Calculated properties

Within r²SCAN, interstitial-type O defect near the interface of a monoclinic ZrO2(001) layer on non-crystalline SiO2 (host a-SiO2, depth from interface 1: 4.1 Å, bonded neighbors: 2 Si at q = 0, 2 Si at q = -2) (remark: one site in one model; includes a wider rearrangement of the stack; the defect moves or rebonds away from this site; not converged with the cell's size; its depth differs with its charge; the same calculation in HSE06 missed its lab check) is found to have a transition level above valence band of monoclinic ZrO2 (0/-2) of 1.95 eV.